Calculated properties

When Ba3Sr [P-6m2] is calculated with DFT (PBEsol), the minimum optical phonon frequency ω$_{min}$ at the Γ point (imaginary modes negative) is 23.45 cm⁻¹.

We ran PET-MAD-S 1.6 (machine-learned potential) on SnNa$_2$F$_6$ [No. 162] and found that its average volume per atom is 13.4 Å³ per atom.

We ran PBEsol+DMFT on Re2CoGa [F-43m] (on the lattice of Mn2CoGa) and found that its calculated band gap is 0.00 eV.

When GaRu$_2$Ti$_3$ [No. 123] is calculated with MACE-MPA-0 (machine-learned potential), the formation enthalpy is -0.62 eV/atom.